r2SCAN gives He trapped at a vacancy of N in titanium nitride (space group Fm-3m, No. 225) (remark: not checked against measurements) a log10 of the vacancy concentration per host atom required to trap 50% of the He at 100 °C of -22.9, a log10 of the vacancy concentration per host atom required to trap 50% of the He at 400 °C of -13.3 and a log10 of the vacancy concentration per host atom required to trap 50% of the He at 800 °C of -8.9. PBEsol on rescaled r2SCAN geometries predicts that He trapped at a vacancy of Cu in copper dialuminide (space group I4/mcm, No. 140) (remark: not checked against measurements) has a log10 of the vacancy concentration per host atom required to trap 50% of the He at 100 °C of -7.9, a log10 of the vacancy concentration per host atom required to trap 50% of the He at 400 °C of -5.1 and a log10 of the vacancy concentration per host atom required to trap 50% of the He at 800 °C of -3.7. RPBE on rescaled r2SCAN geometries predicts that He trapped at a vacancy of Si in NiSi (space group Pnma) (remark: not checked against measurements) has a log10 of the vacancy concentration per host atom required to trap 50% of the He at 100 °C of -32.0, a log10 of the vacancy concentration per host atom required to trap 50% of the He at 400 °C of -18.1 and a log10 of the vacancy concentration per host atom required to trap 50% of the He at 800 °C of -11.7. r2SCAN+rVV10 on rescaled r2SCAN geometries gives He trapped at a vacancy in molybdenum (space group Im-3m, No. 229) (remark: not checked against measurements) a log10 of the vacancy concentration per host atom required to trap 50% of the He at 100 °C of -49.7, a log10 of the vacancy concentration per host atom required to trap 50% of the He at 400 °C of -27.3 and a log10 of the vacancy concentration per host atom required to trap 50% of the He at 800 °C of -16.9. PBEsol on rescaled r2SCAN geometries predicts that He trapped at a vacancy of N in tantalum nitride (space group P-6m2, No. 187) (remark: not checked against measurements) has a log10 of the vacancy concentration per host atom required to trap 50% of the He at 100 °C of -23.1, a log10 of the vacancy concentration per host atom required to trap 50% of the He at 400 °C of -13.4 and a log10 of the vacancy concentration per host atom required to trap 50% of the He at 800 °C of -8.9. PBEsol on rescaled r2SCAN geometries predicts that He trapped at a vacancy of Ru in ruthenium aluminide (space group Pm-3m, No. 221) (remark: not checked against measurements) has a log10 of the vacancy concentration per host atom required to trap 50% of the He at 100 °C of -41.4, a log10 of the vacancy concentration per host atom required to trap 50% of the He at 400 °C of -22.9 and a log10 of the vacancy concentration per host atom required to trap 50% of the He at 800 °C of -14.4.